DFT results

CrHf2NbN4 (C2/m) was studied in MACE-MPA-0 (machine-learned potential) (remark: without LO-TO splitting), where its highest zone-center phonon frequency equals 482 cm-1. Within DFT (PBEsol), LuNiIn2 (Cmcm, no. 63) is found to have a volume of 19 Å³/atom. Within PBEsol+DMFT, Fe5Sn (P-3m1, no. 164) ((0001) biaxial strain, ε = -4.5%) is found to have a calculated band gap of 0.0 eV. ZrTaS2Te2 (P3m1, no. 156) (uniaxial strain ∥ [1-100]: -1.2%) was studied in WC, where its calculated band gap equals 0.0 eV.